Calculated properties

Task: estimate the r2SCAN meta-GGA result for Ba3HfRe2O9 (P-3m1).
Answer: E_form -2.76 eV atom⁻¹

Task: estimate the GGA-PBE result for GaSBr (P42).
Answer: E_form -0.74 eV atom⁻¹

Task: estimate the r2SCAN meta-GGA result for Ti7O9 (C2/m).
Answer: E_form -2.93 eV atom⁻¹

Task: estimate the r2SCAN meta-GGA result for Li3Ni5Ge2 (R-3m).
Answer: E_form -0.24 eV atom⁻¹

Q: What does r2SCAN+rVV10 give for ThZr2Te6 (R-3)?
A: The E_form is -1.13 eV atom⁻¹.

Task: estimate the r2SCAN+U result for Mn2FeO5(OH) (P2_1).
Answer: E_form -1.65 eV atom⁻¹

Task: estimate the r2SCAN+D4 result for WO3 (I23).
Answer: E_form -2.33 eV atom⁻¹
Measurements on WO3 (P21/c) find a formation enthalpy of -201.45 kcal/mol (298 K, yellow form).

Task: estimate the r2SCAN+rVV10 result for Na2TcCl6 (R-3).
Answer: E_form -1.56 eV atom⁻¹

Task: estimate the GGA-PBE result for Sr3Al2Bi4 (C2/c).
Answer: E_form -0.55 eV atom⁻¹

Q: What does GGA-PBE give for Co9P (P4/m)?
A: The E_form is -0.04 eV atom⁻¹.

Q: What does GGA-PBEsol give for CsSn2Cl5 (I4/mcm)?
A: The E_form is -1.35 eV atom⁻¹.

Q: What does HSEsol give for Cu2SiSe3 (Cc)?
A: The E_form is -0.43 eV atom⁻¹.

Task: estimate the r2SCAN meta-GGA result for LiRh2Pb (Fm-3m).
Answer: E_form -0.27 eV atom⁻¹

Task: estimate the GGA-PBE result for ZrV2N2 (R-3m).
Answer: E_form -1.09 eV atom⁻¹

Q: What does r2SCAN meta-GGA give for CsFeZnAs2 (Pmma)?
A: The E_form is -0.42 eV atom⁻¹.

Q: What does HSE06 hybrid DFT give for Rb2ZnSiS4 (C2)?
A: The E_form is -1.16 eV atom⁻¹.